Computed values

At the SevenNet-l3i5+D3(BJ) (machine-learned potential) level, Ga3SeS2 (C2/m) shows an E_form of -0.67 eV/atom.